| compound | symmetry | system | functional | remark | result |
|---|---|---|---|---|---|
| Si<sub>3</sub>N<sub>4</sub>(0001) (β phase, NH<sub>2</sub>: 6.0 nm⁻², NH: 6.0 nm⁻²) | - | Hf atom (bonded to 4 Br, and to N of the surface) of intact adsorbed HfBr4, at a coverage of 0.67/nm² | r²SCAN+rVV10 | - | shortest Hf–Br bond length 2.50 Å; Hf-Br bond length (max) 2.58 Å; d(Hf–N_surf) 2.19 Å; height z (z = 0 at the top heavy atom of the adsorbate-free surface) 2.1 Å |
| wurtzite GaN | P63mc | Li on Ga's site next to O on N's site, in its lowest form at each charge | HSEsol | not checked against measurements | minimum principal component of the elastic dipole tensor for q = 0 (positive = expansive) -1.1 eV; intermediate eigenvalue of the elastic dipole tensor in charge state 0 (positive for lattice expansion) 3.2 eV; highest principal component of the elastic dipole tensor, P<sub>max</sub> (charge state 0, positive for expansion of the host) 3.8 eV |
| aqueous cleavage of the Zn-O bond of Zn(OH)(H2O)2-OZn(OH)(H2O)2 (a cluster model of an oxide of In, Ga, Zn or Sn, such as IGZO or ITO) by water | - | extra explicit H2O: 3, medium: pure water, reaction: hydrolysis | ωB97M-V/SMD//B3LYP-D4 | this method missed its lab check; the metal has fewer neighbors than in many solids, so may react far more easily than its film; the metal may hold too few waters; ωB97M-V's barriers on metals are below measured ones; forms with a further bridge, which can be much lower, were left out | maximum Gibbs energy rise from the reactants or any minimum to a later transition state at 25 °C 33.5 kJ mol⁻¹; log10 k (Eyring, per bond, k in s⁻¹, 25 °C, pure water) 6.9 |
| reaction Si(CH3)3(N(C(CH3)(NCH3))(CH3))* → Si(CH3)2(N(C(CH3)(NCH3))(CH3))* + CH3* on Cu(111) | - | - | harmonic transition-state theory on optB88-vdW//rev-vdW-DF2 | the same calculation in rev-vdW-DF2 missed its lab check on barriers | log10 k<sub>fwd</sub> (s⁻¹) at 200 °C -6.4; log10 k<sub>fwd</sub> (s⁻¹) at 300 °C -3.3; log10 k<sub>fwd</sub> (s⁻¹) at 400 °C -1.1; log10 of the reverse rate constant in s⁻¹ at 300 °C, per site at unit coverages 0.0; base-10 logarithm of the reactive sticking coefficient at 300 °C -13.0 |
| m-ZrO<sub>2</sub> (110) slab in vacuum (P21/c, 8 cation layers) | - | -1.5% in-plane biaxial strain, unpassivated | one-shot HSE06 on r²SCAN+rVV10 orbitals and geometries | not checked against measurements; the k-mesh can miss a band edge | mean electron affinity χ of the two faces, referenced to the bulk conduction band minimum 1.44 eV |
| lanthanum-doped TiO<sub>2</sub> anatase with interstitial hydrogen (1 La in place of Ti and 1 H_int in 16 formula units) | - | minimum-energy configuration among those examined, at zero applied stress | HSE06 on r²SCAN+rVV10 geometries | the same calculation in r2SCAN+rVV10 missed its lab check; the rutile cell is partly reconstructed; the rutile cell can't hold a distortion that may lower it; these methods wrongly put other TiO2 phases below rutile | energy relative to rutile -99.2 meV per formula unit |
| amorphous HfO2 with 6.7 OH per nm² | - | reaction O-H* + MoO2Cl2 → O-MoO2Cl* + HCl at a full inhibitor layer of (dimethylamino)trimethylsilane (bound by SiMe3(NMe2) + H* → SiC3H9* + C2H7N; 2.5 per nm²), less one molecule per cell,, 1.19 nm² cell, gas at 10 Pa | transition-state theory on HSE06-D3(BJ)//r²SCAN+rVV10 | not checked against measurements; one patch of a glass that a learned potential made; with estimated vibrations | Arrhenius activation energy E<sub>a</sub> with the adsorbed state as initial state, T = 400 °C 0.73 eV; common logarithm of the forward reaction rate coefficient (per second, from the adsorbed state) at 400 °C 7.8; log10 of the reverse rate constant in s⁻¹ at 400 °C 9.6; Arrhenius activation energy for product desorption into the gas phase at 400 °C 0.37 eV; decadic logarithm of the rate constant for release of the gaseous product from the surface in s⁻¹ at 400 °C 12.9; log10 γ (γ = reaction probability per collision) at 400 °C 0.0 |
| reaction SiH2Cl2* → SiHCl2* + H* on Si-terminated CoSi2(111) precovered with 6.3 CH2CHCH2 per nm² | - | periodic surface cell of 1.12 square nanometres | r²SCAN+rVV10//rev-vdW-DF2 | not checked against measurements; the surface itself rearranges; an adsorbed state may be short-lived; the search may have missed a lower arrangement of the layer | energy of reaction with all species adsorbed separately 1.29 eV |